DFT results

Task: estimate the DFT-r2SCAN result for Rh4Pt3 (Imm2, no. 44).
Answer: magnetic moment 0.00 Bohr magnetons per atom

Q: What does r2SCAN+U give for Mg30NiTiO32 (P4/mmm)?
A: The magnetic moment is 0.00 Bohr magnetons per atom.

Q: What does DFT-r2SCAN give for CaCu2F6 (I4/mmm, no. 139)?
A: The magnetic moment is 0.00 Bohr magnetons per atom.

Q: What does DFT-r2SCAN give for CoNi2Ga4 (I4/mmm, no. 139)?
A: The magnetic moment is 0.17 Bohr magnetons per atom.

Q: What does DFT-r2SCAN give for Hf2MoFe3 (R-3m, no. 166)?
A: The magnetic moment is 0.00 Bohr magnetons per atom.

Q: What does DFT-r2SCAN give for Sc3MoN4 (P2/c, no. 13)?
A: The magnetic moment is 0.00 Bohr magnetons per atom.

Task: estimate the DFT-r2SCAN result for RbPuP2S7 (P21/c, no. 14).
Answer: magnetic moment 0.45 Bohr magnetons per atom

Task: estimate the DFT-r2SCAN result for BaLa3In4 (Pmma, no. 51).
Answer: magnetic moment 0.00 Bohr magnetons per atom